Calculated properties

Formula & Case & Theory & Remark & Result \\
\hline
surface-hydroxylated (0001) α-Al$_{2}$O$_{3}$ (areal density of bridging OH = 15.3 nm⁻²) & surface O atom (bonded to H and Al, and to Al of the adsorbate; donating 2 H bonds to O; 0.2 Å above the adsorbate-free surface's top heavy atom) beside the adsorbed product of the step (O)2AlMe* + H2O → (O)2Al(OH)* + CH4 (earlier: AlMe3 monomer binds at O-H and loses Me as CH4, then the grafted group loses Me as CH4 to another O-H), surface coverage 0.73 nm⁻² & r2SCAN+rVV10 & the product may have lower forms & interatomic distance between bonded O and H atoms 0.98 Å; interatomic distance between bonded O and Al atoms 1.87 Å; O–Al bond length to the adsorbate 1.84 Å; H-to-acceptor separation in the shortest hydrogen bond donated to oxygen 2.04 Å \\
a-In-Ga-O (cation ratio In:Ga = 1:5) & In atom (neighbours O at 2.04, 2.06, 2.10, 2.18 and 2.30 Å; nearest metal Ga at 3.25 Å; 5.19 Å from the defect) at an O vacancy (charge +1; the missing O was bonded to 1 In and 2 Ga; nearest metals Ga at 1.5 Å, Ga at 2.0 Å, In at 2.5 Å, Ga at 3.3 Å and Ga at 3.6 Å) & LAK on r2SCAN geometries & a learned potential made the glass; this form is never the stable one in HSE06 & local s spin magnetization inside the PAW sphere 0.005 electrons; p-projected spin density integrated over the atomic PAW sphere 0.003 electrons; net spin of d character in the atom's projector augmented-wave sphere 0.000 electrons \\
a-Al$_{2}$O$_{3}$/a-In$_{3}$GaZn$_{2}$O$_{8}$ stack & mean line of the regular Zn atoms inside the amorphous In3GaZn2O8 in a stack & PBEsol ΔSCF on HSE06 geometries & one small model of the interface & binding energy (BE) of zinc 2p3/2 electrons referred to the top of the valence band of amorphous In$_{3}$GaZn$_{2}$O$_{8}$, calibrated using one measured line 1019.92 eV \\
Cu(CF3C(O)CC(CF3)O) adsorbed on Al-terminated θ-CuAl2(001) & - & rev-vdW-DF2 & - & minimum Cu(ads)-Cu(surf) bond distance 2.42 Å; shortest Cu-Al distance (adsorbate Cu, surface Al) 2.49 Å; shortest O-Al distance (adsorbate O, surface Al) 1.79 Å; shortest C-Al distance (adsorbate C, surface Al) 2.01 Å; adsorbate Cu–C bond length 2.06 Å; d$_{max}$(O-C) within the adsorbate 1.54 Å \\